formula	symmetry	method	remark	formation energy [eV/atom]
TaReS3Se	P3m1, #156	MACE-MPA-0 (machine-learned potential)	doubtful: it includes the strain energy of another functional's geometry	-0.60